Calculated properties

1. La₀.₅Si₀.₅O₁.₅N₀.₁₇/1L-MoTe₂ interface: dielectric-dependent PBE0 (remark: a learned potential made the glass; this method failed its lab check) computed E_g (insulator) 5.721 eV
2. B₀.₈Ba₀.₂O₁.₄/1L-WSe₂ interface: r2SCAN with hybrid band edges (remark: a learned potential made the glass; this method failed its lab check) barrier height for electrons going from the semiconductor to the insulator 2.662 eV, barrier height for holes going from the semiconductor to the insulator 3.962 eV
3. interface of β-(AlₓGa₁₋ₓ)₂O₃ (x = 0.625) with β-(AlₓGa₁₋ₓ)₂O₃ (x = 0.375) on a (2̄01) β-Al₀.₇₅Ga₁.₂₅O₃ substrate: a dielectric-dependent hybrid + spin-orbit coupling barrier height for electrons going from the first layer to the second layer -0.477 eV, computed E_g(first layer) 6.578 eV, computed E_g(second layer) 5.946 eV
4. TaRu(110) on an Y₆WO₁₂(101̄1) substrate: r2SCAN+rVV10 with HSE06 band edges (remark: this method failed a lab check: a barrier's change between two metals on one substrate) n-type barrier height 0.27 eV, p-type barrier height 4.15 eV
5. CaPdF₆(011̄2) on a ZnGeN₂(010) substrate: r2SCAN+rVV10 ideal work of separation 1.03 J/m2, shortest nearest-neighbor distance across the interface 1.78 angstrom, interfacial dipole energy 1.38 eV
6. Pd₂B(110) on an Al₄SiC₄(101̄0) substrate: r2SCAN+rVV10 (remark: this method failed a lab check: work of separation) ideal work of separation 2.39 J/m2
7. interface between Cu₃Au(111) and BaWO₄(101) (scheelite structure): r2SCAN+rVV10 with HSE06 band edges n-type barrier height 3.32 eV
8. VFeSb(110) on a rhombohedral BaTiO₃(112̄0) substrate: r2SCAN+rVV10 ideal work of separation 2.01 J/m2, shortest nearest-neighbor distance across the interface 1.81 angstrom, interfacial dipole energy 0.94 eV